First-principles data

Bi-substituted GaSb (F-43m, 3.12% Bi occupancy on the Sb site, 5.5×10²⁰ cm⁻³), periodic array of neutral dopants, at the undoped r2SCAN+rVV10 lattice, no spin-orbit coupling by TASK on r²SCAN geometries (remark: not checked against measurements) => dopant scattering strength for electrons 0.14 eV from the band edge at scattering vector 0.89 Å⁻¹, as rms matrix element times cell volume 28 eV Å³
AlAs (F-43m) with Te on 6.25% of the As sites (1.4×10²¹ cm⁻³), periodic array of neutral dopants, at the undoped r2SCAN lattice, no spin-orbit coupling by TASK on r²SCAN geometries (remark: not checked against measurements) => dopant scattering strength for electrons 0.00 eV from the band edge at scattering vector 1.11 Å⁻¹, as rms matrix element times cell volume 96 eV Å³
anatase TiO2 (I41/amd) with Ta on 6.25% of the Ti sites (1.8×10²¹ cm⁻³), periodic array of neutral dopants, at the undoped r2SCAN lattice, no spin-orbit coupling by LAK on r²SCAN geometries (remark: not checked against measurements) => dopant scattering strength for electrons 0.12 eV from the band edge at scattering vector 0.66 Å⁻¹, as rms matrix element times cell volume 3 eV Å³
ZnO (P63mc) with Mn on 6.25% of the Zn sites (2.6×10²¹ cm⁻³), periodic array of neutral dopants, at the undoped r2SCAN lattice, no spin-orbit coupling by LAK on r²SCAN geometries (remark: not checked against measurements) => dopant scattering strength for electrons 1.05 eV from the band edge at scattering vector 0.60 Å⁻¹, as rms matrix element times cell volume 23 eV Å³